First-principles data

Calculations on Ta₅VSi₂ (P4̄m2) with DFT-PBEsol yield a ΔH_f of -0.3 eV atom⁻¹.
With hybrid DFT (HSE06), we obtain for Zr₃Mn₃Ir₃Si₂Ge (Imm2) a ΔH_f of -0.4 eV atom⁻¹.
With r2SCAN+rVV10, we obtain for Co7Ni2Cu (P3m1) a ΔH_f of 0.0 eV atom⁻¹.
Calculations on CoTiRhSe₄ (Cm) with MACE-MPA-0 (machine-learned potential) yield a ΔH_f of -0.6 eV atom⁻¹.
Calculations on PdPtCuAl (Fmmm) with r2SCAN+SOC yield a ΔH_f of -0.7 eV atom⁻¹.
Calculations on RuCu4Au4 (I4/mmm) with DFT (r2SCAN) yield a ΔH_f of 0.1 eV atom⁻¹.
Calculations on CsAuO (I4/mmm) with MACE-MPA-0 (machine-learned potential) yield a ΔH_f of -0.9 eV atom⁻¹.
With DFT-PBEsol, we obtain for Sn₂Se₃ (R3̄c) a ΔH_f of -0.3 eV atom⁻¹.
Calculations on RuCo₂PtAl₄ (R3̄m) with DFT-PBEsol yield a ΔH_f of -0.7 eV atom⁻¹.
With DFT (r2SCAN), we obtain for Sc3Zr3MnBi2 (P-62m) a ΔH_f of -0.4 eV atom⁻¹.
With r2SCAN-L, we obtain for Ga3Bi (P63/mmc) (remark: doubtful: it includes the strain energy of another functional's geometry) a ΔH_f of 0.2 eV atom⁻¹.
Calculations on V4InC2Sb (P-6m2) with r2SCAN+SOC (remark: doubtful: it includes the strain energy of another functional's geometry) yield a ΔH_f of -0.4 eV atom⁻¹.